DFT results

Q: What does DFT-r2SCAN give for LaCo3SiB (P6/mmm)?
A: The states at the Fermi level per eV per atom of its element (La 5d) is 0.28, the states at the Fermi level per eV per atom of its element (La 4f) is 0.036, the states at the Fermi level per eV per atom of its element (Co 3d) is 0.34, the states at the Fermi level per eV per atom of its element (Si 3p) is 0.19 and the states at the Fermi level per eV per atom of its element (B 2p) is 0.14.

Task: estimate the r2SCAN+U result for MgV5O12 (P1).
Answer: mean Bader charge (Mg) 1.76 e, mean Bader charge (V) 2.25 e and mean Bader charge (O) -1.09 e

Task: estimate the r2SCAN+rVV10 shifted to the HSE06 gap result for Rb2OsCl5F (I4mm).
Answer: refractive index at long wavelengths 1.82, electronic permittivity 3.30, refractive index at 589 nm 1.88, birefringence at long wavelengths 0.018, birefringence at 589 nm 0.004 and onset of direct absorption at 1 per μm 3.00 eV

Q: What does DFT-r2SCAN give for Y3AuS6 (P-1)?
A: The energy above hull is 66 meV/atom, the cohesive energy is 5.12 eV/atom, the density is 4.72 g/cm³ and the formation energy with spin-orbit coupling is -1.771 eV/atom.

Q: What does DFT-r2SCAN give for hexagonal Hf<sub>4</sub>InAsN<sub>2</sub> (P-6m2)?
A: The unscreened plasma energy of free electrons is 3.37 eV, the least unscreened plasma energy over polarisations is 2.89 eV, the lowest plasmon is 16.37 eV, the sunlight absorbed by an opaque piece is 44 %, the daylight through a 10 nm film is 24 % and the width of hyperbolic range is 0.00 eV.

Task: estimate the DFT-r2SCAN result for V10Mn (C2/m).
Answer: states at the Fermi level 1.27 per eV per atom

Task: estimate the r2SCAN+rVV10 result for triclinic C<sub>12</sub>H<sub>26</sub>Cl<sub>4</sub>N<sub>2</sub>O<sub>2</sub>Pt (P-1).
Answer: energy of formation -0.33 eV per atom

Task: estimate the DFT-r2SCAN result for Ti2Pt3Cu4 (C2/m).
Answer: states at the Fermi level 0.40 per eV per atom

Q: What does r2SCAN shifted to the HSE06 gap with spin–orbit coupling give for BiNaK2Br6 (P2_1/c, no. 14)?
A: The refractive index at long wavelengths is 1.97, the electronic permittivity is 3.88, the refractive index at 589 nm is 2.09, the birefringence at long wavelengths is 0.010, the birefringence at 589 nm is 0.010 and the Abbe number is 9.4.

Task: estimate the DFT-r2SCAN result for MgNi4Si6 (I-42m).
Answer: mean interband ε2 from 800 to 2500 nm 44

Task: estimate the DFT-r2SCAN result for orthorhombic Sr<sub>2</sub>AgSn<sub>6</sub> (Amm2).
Answer: reflectance (450 nm) 55 %, reflectance (550 nm) 61 %, reflectance (633 nm) 66 % and reflectance (650 nm) 66 %

Q: What does DFT-r2SCAN give for monoclinic BaPdSi (P2<sub>1</sub>/c)?
A: The field gradient Vzz (Ba) is 5.25 ×10²¹ V/m², the field gradient's asymmetry (Ba) is 0.65, the quadrupole coupling size (Ba) is 29.9 MHz, the highest NQR line (Ba) is 16.0 MHz, the field gradient Vzz (Pd) is 11.8 ×10²¹ V/m² and the field gradient's asymmetry (Pd) is 0.48.